First-principles data

Task: estimate the HSE result for Ta on Ti's site in Pb2ZrTiO6 (space group R3m) (with the pure elements as reservoirs) (remark: a hybrid suits this metal reservoir poorly; not checked against measurements).
Answer: formation energy with Fermi level in mid gap -0.31 eV, most stable charge with Fermi level in mid gap 1 e and formation energy with Fermi level at valence band top (charge +1) -2.27 eV

Task: estimate the LAK on r2SCAN geometries result for an O atom (bonded to 2 In and 2 Zn; 3.68 Å from the defect) at an O vacancy (charge 0; the missing O was bonded to 1 In, 1 Ga and 1 Zn; nearest metals In at 1.4 Å, Ga at 1.4 Å, Zn at 2.6 Å, Zn at 3.4 Å and Zn at 3.5 Å) in low-density amorphous structure of InGaZnO₄ at 5.24 grams per cubic centimetre (remark: such values missed their lab check; a learned potential made the glass).
Answer: quadrupole coupling C_Q of ¹⁷O 1.86 MHz

Task: estimate the HSE06 on r2SCAN geometries result for Si₃Ge (P-4m2) containing 1.5×10²¹ Te atoms/cm³ in place of 12.5% of the Ge atoms (ordered alloy, periodic dopants in charge state q = 0, undoped lattice parameters from r2SCAN, w/o SOC) (remark: not checked against measurements; the sampled k-points may miss some valleys).
Answer: Fermi level above the conduction band edge (undoped host with as many electrons in jellium) 0.746 eV

Q: What does r2SCAN on r2SCAN+rVV10 cells give for amorphous HfSiO4 (remark: a learned potential made the glass)?
A: The static dielectric constant is 8.70 and the electronic dielectric constant is 3.03.

Task: estimate the r²SCAN result for a free-standing 0.4 nm thick (001) film of Mo2N (space group I41/amd) (6 atomic layers) (remark: not checked against measurements).
Answer: excess energy over the bulk crystal (0 K) 0.609 eV/atom and excess energy per nominal surface area (0 K) 1.62 J/m²

Task: estimate the harmonic transition-state theory on r2SCAN+rVV10//rev-vdW-DF2 result for the elementary step N(CH₃)₂* → CH₃NCH₂* + H* at the N/Ti-terminated (100) surface of TiN (remark: the same calculation in rev-vdW-DF2 missed its lab check on barriers; the saddle has no imaginary mode on a rigid slab).
Answer: log10 of the forward rate constant in s⁻¹ (200 °C) 2.2, log10 of the forward rate constant in s⁻¹ (300 °C) 3.9, log10 of the forward rate constant in s⁻¹ (400 °C) 5.2 and log10 of the backward rate constant in s⁻¹ (300 °C, per site at unit coverages) 12.4

Q: What does r2SCAN+rVV10 on rescaled rev-vdW-DF2 geometries give for C in place of one Sc atom 2.6 Å below the Al/Sc-terminated Al3Sc(111) surface (C relaxes off the site) (remark: the same calculation in rev-vdW-DF2 missed its lab check on pure metals)?
A: The substitution energy (C taken from gaseous CH4 minus 2 H2, Sc returned to solid Sc) is 4.50 eV and the segregation energy (from the like site 4.9 Å deep, negative if this site is favored) is -0.43 eV.

Q: What does r2SCAN+rVV10//rev-vdW-DF2 give for CHCHCCHCHC* → CHCCHCHC* + CH* on Ni(111) (remark: not checked against measurements)?
A: The reaction energy (each species adsorbed separately) is 0.00 eV.

Q: What does r2SCAN-D4//ωB97X-D3(BJ) give for the gas-phase dissociative ionization e⁻ + CoEt(CO)3 → Co(CO)3 + C2H5⁺ + 2 e⁻ (remark: not checked against measurements; the double hybrid and the other functionals disagree)?
A: The thermochemical threshold energy at 0 K is 10.24 eV.

Task: estimate the transition-state theory on rev-vdW-DF2//r2SCAN+rVV10 result for the reaction O-H* + HfCl4 → O-HfCl3* + HCl at a full inhibitor layer of CF3COOH (bound by CF3COOH + OH* → C2O2F3* + H2O; 3.4 per nm²) on amorphous SiO₂ with 4.1 OH per 100 Å² of surface (lateral cell area 1.45 nm², under 10 Pa of gas) (remark: not checked against measurements; one patch of a glass that a learned potential made; the slab has a lower form; with estimated vibrations).
Answer: log10 of the net rate per site in s⁻¹, ignoring competing reactions (150 °C) -10.6, log10 of the net rate per site in s⁻¹, ignoring competing reactions (250 °C) -8.7 and log10 of the net rate per site in s⁻¹, ignoring competing reactions (350 °C) -7.5

Q: What does r2SCAN with semicore states give for an In atom (bonded to 5 O at 2.03 to 2.41 Å) in amorphous In-Ga-O with In:Ga = 1:1 (pristine, quenched model 3) (remark: such values missed their lab check, which had only other elements; a learned potential made the glass)?
A: The quadrupole coupling C_Q of ¹¹⁵In is -335 MHz.

Task: estimate the PBE0-D3(BJ)//ωB97X-D3(BJ) result for the reactant-side complex in the vapor-phase reaction between SiCl₃(CH₂CH₂CH₃) and Si(NH₂)(OSiH₃)₃ (product Si(OSiH₃)₃(NHSiCl₂(CH₂CH₂CH₃)), byproduct HCl) (singlet; second reactant: a molecular model of an amino group on oxide; surface modeled: silicon oxynitride) (remark: not checked against measurements).
Answer: enthalpy at 298 K relative to the separated reactants -25.4 kJ/mol

Task: estimate the r2SCAN+rVV10 result for the band of the Si-Cl stretch of Cl bonded to Si (mixed with the motion of the slab's own bonds; one mode per cell) at the reacting site after the step SiHCl3(g) → SiHCl2* + Cl* (at two bonded surface atoms (bare Si and bare Si)) on otherwise H-terminated Si(110) (cell area 1.3 nm²) (remark: the product may have lower forms).
Answer: mean length of the stretching bonds 2.085 Å, Cartesian force constant between the bond's two atoms (along the bond) 12.9 eV/Å² and share of the named motion in the band 70 %

Q: What does HSE06 on r2SCAN+rVV10 geometries give for wurtzite-type GaN with zinc substituted on 12.5% and hafnium on 12.5% of the cation sites (zero external stress, single Ga₃₆Zn₆Hf₆N₄₈ SQS cell, concerted ferroelectric switching via layered hexagonal geometry)?
A: The calculated band gap (at the transition state) is 2.2 eV.

Q: What does HSE06 on r2SCAN+rVV10 geometries give for a free-standing (-101) film of 7 cation layers cut from monoclinic (P21/c) HfO2 (bare) (remark: not checked against measurements; the k-mesh can miss a band edge)?
A: The ionisation energy (mean of both faces) is 7.62 eV, the electron affinity (mean of both faces) is 1.98 eV and the calculated band gap (counting any surface states) is 5.6 eV.

Q: What does optB86b-vdW give for a 5-layer stack of InSe in AbbA CaaC AbbA CaaC AbbA stacking (sites labeled bottom to top, uppercase for anions and lowercase for cations) (remark: not checked against measurements)?
A: The valence band maximum relative to the vacuum above is -5.562 eV and the conduction band minimum relative to the vacuum above is -4.964 eV.

Q: What does harmonic transition-state theory on r2SCAN+rVV10//rev-vdW-DF2 give for the reaction Al(hfac)I2* → AlI2* + hfac* on Al-terminated θ-CuAl2(001) (hfac: hexafluoroacetylacetonate) (remark: the same calculation in rev-vdW-DF2 missed its lab check on barriers; the surface itself rearranges)?
A: The log10 of the backward rate constant in s⁻¹ (300 °C, per site at unit coverages) is 5.5.

Q: What does r2SCAN-D4//ωB97X-D3(BJ) give for electron-impact cracking of MnCl(CO)₃ gas to Mn(CO)₃⁺ + Cl + 2e⁻ (remark: not checked against measurements)?
A: The thermochemical threshold energy at 0 K is 11.66 eV.

Task: estimate the HISS result for an O vacancy with added N near the interface of amorphous HfO2 on amorphous In3GaZn2O8 (6.4 Å into the amorphous In3GaZn2O8 from interface 1) (remark: one site in one model; includes a wider rearrangement of the stack; the same calculation in HSE06 missed its lab check).
Answer: transition level above valence band of amorphous In3GaZn2O8 (+3/+2) 1.57 eV

Q: What does PBE0-D3(BJ) on r2SCAN+rVV10 geometries give for the reaction Si-N + HBr → Si-Br + H-N of one molecule with one Si-N bond in glassy Si₂N₂O (one typical 1.76 Å Si–N bond, bonded neighbours: 1 O and 3 N for the target Si, 3 Si for the outgoing N, whose back-bonds lie at 134° and 139° to the bond) (remark: the same calculation in r2SCAN+rVV10 missed its lab check on reaction energies; a learned potential made the glass; the molecule splits at another bond first)?
A: The reaction energy (from the free gas and the empty glass, negative if favourable) is 1.67 eV.

Q: What does ωB97M-V//ωB97X-D3(BJ) give for gaseous W(CO)(PH3)⁺ (cation of: carbonyl(phosphine)tungsten)?
A: The ground-state spin multiplicity is 6.

Q: What does scalar-relativistic MP2 give for the chromium–bismuth neutral-atom pair in isolation (b = 0 trajectory on the lowest electronic state found, as a function of relative translational energy) (remark: not checked against measurements)?
A: The distance of closest approach (at 300 eV) is 0.903 Å, the distance of closest approach (at 1000 eV) is 0.660 Å and the distance of closest approach (at 3000 eV) is 0.4756 Å.

Task: estimate the LAK + Landauer transport result for hcp Ru asymmetric 70° GB (10 6̄ 4̄ 1)/(8 6̄ 2̄ 9̄) with interstitial C (stability rank 39 (of 94 sites, from the most stable down) by ML interatomic potential, 0.99 solute atoms per nm² of area) (remark: the same calculation in r2SCAN missed its lab check on pure metals' clean boundaries).
Answer: specific resistance added to the clean boundary's 0.055 fΩ m², specific resistance 0.820 fΩ m², mean electron reflection probability (incident from the (10 -6 -4 1) grain) 53.7 %, mean electron reflection probability (incident from the (8 -6 -2 -9) grain) 59.2 % and Landauer conductance per area 0.6882 ×10¹⁵ S/m²

Task: estimate the harmonic transition-state theory on rev-vdW-DF2 result for the surface reaction TiF₄* + H* → TiF₃* + HF* on the Al-terminated Al₃Ti(110) surface (remark: this method missed its lab check on barriers; the saddle is only one stage's, and another may be higher; DFT didn't follow the whole path).
Answer: log10 of the forward rate constant in s⁻¹ (200 °C, per site at unit coverages) -10.6, log10 of the forward rate constant in s⁻¹ (300 °C, per site at unit coverages) -6.1, log10 of the forward rate constant in s⁻¹ (400 °C, per site at unit coverages) -2.9 and log10 of the backward rate constant in s⁻¹ (300 °C, per site at unit coverages) 11.2

Task: estimate the PBEsol on HSE06 geometries result for interstitial H (charge +1; 5.4 Å into the amorphous SiO2 from the interface; nearest its centre are H at 0.0 Å, O at 1.0 Å and O at 2.1 Å) in a stack of SiO2 on Si(001) (model 2) (remark: atoms' shifts narrowly missed their lab check; one small model of the interface).
Answer: initial-state O 1s binding-energy shift caused by the defect (one atom 3.8 Å from the defect's centre) 0.61 eV and initial-state Si 2p binding-energy shift caused by the defect (one atom 3.9 Å from the defect's centre) 0.61 eV

Q: What does r²SCAN give for GaN:Zn (P6₃mc) with [Zn] = 9.2×10²⁰ cm⁻³ (2.08% of Ga sites) (regularly spaced neutral dopants, constrained to the pristine r2SCAN cell, no SO coupling) (remark: the same calculation in HSE06 missed its lab check)?
A: The optical effective mass along c (undoped host with as many holes in rigid bands) is 1.48 m_e and the optical effective mass perpendicular to c (undoped host with as many holes in rigid bands) is 1.44 m_e.

Q: What does RPBE//r2SCAN+rVV10 give for the etch step (*Ge)2(*GeH)Si(OH) + H2O(g) + H2O(g) → (*Ge)(*GeH)Si(OH)2 + *GeH + H2O(g) (H2O breaking the Si-Ge back bond, with a second H2O as the proton's relay) on (2×1)-reconstructed Si₀.₅Ge₀.₅(100) surface with each dimer atom terminated by one hydrogen atom (at the Si atom initially bonded to one O (1.66 Å) and three Ge (2.39, 2.39, 2.46 Å), 2.39 Å bond cleaved, 1.22 nm² surface cell) (remark: not checked against measurements; one random arrangement of the alloy)?
A: The co-adsorption energy of both molecules before reaction (negative if bound) is -0.30 eV, the reaction energy (from the separated reactants to the separated products) is 0.14 eV, the reaction energy (from the separated reactants to the separated products, at the best site found) is 0.10 eV, the reaction energy (from the separated reactants to the adsorbed products, before desorption) is 0.20 eV and the desorption energy of the gaseous product is -0.05 eV.

Q: What does PBE0-D3(BJ)/SMD//B3LYP-D4 give for the rupture of the Si–N linkage of Si(NH₂)₂F-NHSiH₃, a molecular model of silicon nitride, by HF together with acetic acid in aqueous medium (explicit solvation by 3 extra waters, 1 molar etchant in preassociated form, associative channel) (remark: this method missed its lab check)?
A: The Gibbs energy of the reactant complex relative to the separated reactants (25 °C) is 0.8 kJ/mol, the Gibbs energy of the first intermediate relative to the separated reactants (adduct, 25 °C) is -50.5 kJ/mol, the Gibbs energy of the second intermediate relative to the separated reactants (adduct, 25 °C) is -57.1 kJ/mol, the Gibbs energy of the third transition state relative to the separated reactants (Si-O forms, 25 °C) is -31.2 kJ/mol, the Gibbs energy of the third intermediate relative to the separated reactants (adduct, 25 °C) is -72.1 kJ/mol and the Gibbs energy of the fourth intermediate relative to the separated reactants (adduct, 25 °C) is -77.7 kJ/mol.

Task: estimate the r²SCAN result for Ru at the Σ11 (113)[11̄0] symmetric tilt grain boundary of fcc Cu (most compressed Cu substitutional site, solute coverage 1/0.85 nm⁻²) (remark: this method missed its lab check).
Answer: segregation energy from a substitutional site in bulk Cu (negative if bound) 0.07 eV

Task: estimate the r2SCAN-D4/SMD//B3LYP-D4 result for Ge-H bond breaking on germanium with H2O as the attacking species (GeH(GeH₃)(OH)-H cluster, aq.) (+3 explicit H2O, pure H2O, direct, no adduct) (remark: this method missed its lab check).
Answer: Gibbs energy of the reactant complex relative to the separated reactants (25 °C) 11.7 kJ/mol, Gibbs energy of the transition state relative to the separated reactants (Ge-O forms, Ge-H breaks and 3 H transfers, 25 °C) 137.0 kJ/mol and Gibbs energy of the product complex relative to the separated reactants (25 °C) -7.4 kJ/mol

Task: estimate the RPBE + transition-state theory with r2SCAN vibrations result for Al₄Ca (space group I4/mmm, no. 139) (0.2 at.% Ca-rich) (remark: the same calculation in r2SCAN missed its lab check on diffusion in compounds; a lower path may exist).
Answer: Arrhenius activation energy at 300 °C of the net-transport (not tracer) diffusivity of Ca (along c) 2.08 eV, log10 of the net-transport (not tracer) diffusivity of Ca in cm²/s at 100 °C (along c) -29.6, log10 of the net-transport (not tracer) diffusivity of Ca in cm²/s at 300 °C (along c) -19.8 and log10 of the net-transport (not tracer) diffusivity of Ca in cm²/s at 400 °C (along c) -17.0

Task: estimate the ωB97X-D3(BJ) result for the homogeneous gas reaction in which Pt(CH₂CHCH₂)₂ oxidatively adds HI to afford PtH(CH₂CHCH₂)₂I (remark: a species has a lower, rearranged form).
Answer: Hirshfeld charge on the Pt in the product 0.41 e